Calculated properties

Task: estimate the DFT-r2SCAN result for an O atom (bonded to 2 In and 1 Ga; 3.94 Å from the defect) at an O vacancy (charge 0; the missing O was bonded to 3 In; nearest metals In at 1.9 Å, In at 2.0 Å, In at 3.0 Å, Zn at 3.3 Å and In at 3.6 Å) in InGaZnO<sub>4</sub> (amorphous, low density, 4.75 g/cm³) (remark: such values missed their lab check; a learned potential made the glass).
Answer: C_Q(¹⁷O) 4.33 MHz and EFG asymmetry parameter η 0.32

Task: estimate the ωB97M-V//ωB97X-D3(BJ) result for gaseous MoF4Cl2 (name: dichlorotetrafluoromolybdenum).
Answer: ΔE<sub>relax</sub> (cation, neutral geometry → cation geometry) -1.46 eV and energy change on structural relaxation of the anion after vertical electron attachment -0.36 eV

Task: estimate the r2SCAN+rVV10 result for a pseudomorphic Al film on Zr(0001) (remark: this method missed its lab check on wetting; the slab's magnetism may be an artefact).
Answer: film growth energy per atom for ML 1 with unstrained bulk metal as the reference (negative sign = wetting) -0.42 eV, ΔE<sub>f</sub> (ML 2) per atom vs. unstrained bulk metal 0.16 eV, ΔE<sub>f</sub> (ML 3) per atom vs. unstrained bulk metal 0.09 eV, energy per unit area to cover the bare substrate with one monolayer taken from the bulk metal -0.75 J/m², first-layer binding energy per atom with respect to isolated gas-phase atoms (positive if bound) 4.16 eV and burial energy per atom of the first monolayer, below the substrate's top layer 0.10 eV

Q: What does optB88-vdW//r2SCAN+rVV10 give for the reaction [C2H3O2]* + Hf(NEtMe)4 → NEtMe* + [C2H3O2]Hf(NEtMe)3 (Hf(NEtMe)4 = tetrakis(ethylmethylamido)hafnium) at a full inhibitor layer of acetic acid (bound by AcOH + NH2* → C2H3O2* + NH3; 4.3 per nm²) on NH<sub>2</sub>/NH-terminated amorphous Si<sub>3</sub>N<sub>4</sub> (4.3 NH<sub>2</sub>/nm², 4.3 NH/nm²) (1.16 nm² supercell) (remark: not checked against measurements; crowded by its periodic images; from a constrained structure, not a true saddle; its edge-sharing tetrahedra may be unusually reactive; one patch of a glass that a learned potential made; the slab has a lower form)?
A: The activation barrier from the adsorbed state is 2.69 eV.

Task: estimate the B2GP-PLYP-D3(BJ)//ωB97X-D3(BJ) result for the gas-phase dissociative ionization e⁻ + CuCp(thf) → CuCp⁺ + THF + 2 e⁻ (thf: tetrahydrofuran) (remark: not checked against measurements).
Answer: reaction threshold energy from thermochemistry at 0 K 8.78 eV

Q: What does PBE0-D3(BJ) on r2SCAN+rVV10 geometries give for one triplet O2 molecule in amorphous silicon oxycarbide with 9% C and no H (modelled as Si42C10O64) (at one cell's lowest site, centred 3.04 Å from the nearest atom of the undisturbed glass, closest contact O to O 3.04 Å) (remark: not checked against measurements; the glass is a bond-switching model; the search can miss sites where the gas takes an electron or reacts)?
A: The incorporation energy relative to the isolated gas species (negative if bound) is -0.22 eV.

Q: What does transition-state theory on rev-vdW-DF2//r2SCAN+rVV10 give for the reaction O-[C8H11O2Si]* + MoCl5 → O-MoCl4* + [C8H11O2Si]Cl at a full inhibitor layer of trimethoxy(phenyl)silane (bound by SiPh(OMe)3 + H* → SiC8H11O2* + CH4O; 2.1 per nm²), less one molecule per cell, on amorphous SiO2 with 4.1 OH per nm² (1.45 nm² cell, gas at 10 Pa) (remark: not checked against measurements; one patch of a glass that a learned potential made; the reference layer relaxed to a lower form; the slab has a lower form; with estimated vibrations)?
A: The log10 of the forward rate constant from the adsorbed state (s⁻¹) at 400 °C is -4.9.

Task: estimate the DFT-r2SCAN result for Hf_i in amorphous WN (geometry-optimized from the largest cavities, site average) (remark: this method missed its lab check; a learned potential made the glass; other atoms move most in some hops; the glass settled further at some sites; some hops don't start from their lowest state; single hops understate the barrier to diffusion).
Answer: lowest single-hop migration barrier 1.57 eV and saddle-point solution energy of the lowest-barrier hop vs. bulk Hf -0.62 eV

Task: estimate the optB88-vdW//r2SCAN+rVV10 result for an inhibitor layer of 1-hexyne (bound by BuCCH → C6H9* + ½ H2) on pristine W(110) (1.48 nm² supercell) (remark: r2SCAN+rVV10 missed its lab check on layers' densities and losses; the full layer's count is a toss-up).
Answer: saturation coverage θ<sub>sat</sub> (filled until no sites remain or further molecules gain over 2.0 eV less than the first) 6.1 molecules per nm²

Task: estimate the DD-PBE0 result for interstitial O in amorphous In-Ga oxide (In:Ga = 1:1) (at a site where it rests at charge 0 as a peroxide ion, with O bonded to Ga at 2.00 Å, In at 2.16 Å, and O bonded to In at 2.22 Å, In at 2.34 Å, In at 2.53 Å, Fermi level at the conduction band minimum, against ½O2) (remark: a learned potential made the glass; not checked against measurements, and a related check on crystals missed; a single hole may be bound too weakly; one site in one model).
Answer: charged-state formation energy (q = -1) 0.17 eV

Q: What does a collision-limit estimate on r2SCAN-D4//PBE0-D3(BJ) give for the gas-phase reaction HfCl3(NHtBu) → HfCl3 + NHtBu (remark: not checked against measurements)?
A: The log10(k∞,max/s⁻¹) at 200 °C is -26.0, the log10(k∞,max/s⁻¹) at 300 °C is -18.0 and the log10(k∞,max/s⁻¹) at 400 °C is -12.4.

Q: What does TASK give for Ge_Zn near the a-HfO<sub>2</sub>/a-InGaZn<sub>4</sub>O<sub>7</sub> interface (2.3 Å into the a-InGaZn<sub>4</sub>O<sub>7</sub> from interface 1) (remark: one site in one model; shallow levels aren't counted)?
A: The only stable charge state within the gap of amorphous InGaZn<sub>4</sub>O<sub>7</sub> is 2 e.